Simulation summary

orthorhombic Hf2TaN in Cmmm, at the lattice parameters of Hf2ZrN; r2SCAN+SOC; density of electronic states g(E) within roughly 0.2 eV on either side of the Fermi level: 0.445 states/eV per atom
BaLaPd2 in P4/mmm; PET-MAD-S 1.6 (machine-learned potential); GH: 13.51 GPa; E_Hill: 37.06 GPa; elastic stiffness constant C11: 77.33 GPa; elastic stiffness constant C12: 40.10 GPa; elastic stiffness constant C13: 27.35 GPa; elastic stiffness constant C33: 87.16 GPa
hexagonal K3P in P6_3/mmc, +3.6% (0001) biaxial strain; r2SCAN; volume per atom: 37 Å³/atom
rhombohedral LiCeS2 in R-3m; AM05; maximum local spin moment: 0.891 Bohr magnetons
CaMg2CdO4 in Cmmm, +3% biaxial strain in the (001) plane; vdW-DF2; E(ε) − E(0): 17.30 meV atom⁻¹; mean in-plane normal stress in the tension-positive convention: 6.936 GPa
1T-PtS2, +2.25% [1-100]/[0001] shear strain; r2SCAN+D3(BJ); wavenumber of the lowest-lying optical phonon at the Brillouin zone centre (negative if imaginary): 305.6 cm⁻¹
Au5ZnAl2 in Cmmm; PBEsol; wavenumber of the lowest-lying optical phonon at the Brillouin zone centre (negative if imaginary): -30.69 cm⁻¹
tetragonal VRe2 in I4/mmm; HISS; wavenumber of the lowest-lying optical phonon at the Brillouin zone centre (negative if imaginary): 159.3 cm⁻¹
monoclinic Ta9Sn2Pb in C2/m, -3.6% (100) biaxial strain; PBEsol; density of electronic states g(E) within roughly 0.4 eV on either side of the Fermi level: 0.920 states/eV per atom; E(ε) − E(0): 22.45 meV atom⁻¹
Ba2ZnAl7 in P-4m2; LDA (remark: doubtful); density of electronic states g(E) within roughly 0.2 eV on either side of the Fermi level: 0.311 states/eV per atom
cubic antiperovskite Ca3GeO, ε_[001] = +0.75%, uniaxial; HSE06; D_calc: 3.288 g cm⁻³; average nearest-neighbour interatomic distance: 2.555 Å; shortest O nearest-neighbour distance: 2.356 Å; maximum first-shell bond length around oxygen: 2.376 Å; strain averaged over the two transverse directions: -0.120 %
tetragonal ordered AgNiAs0.5P0.5 in P4mm; r2SCAN; product of resistivity and electron mean free path along the c direction: 11.82 10⁻¹⁶ Ω m²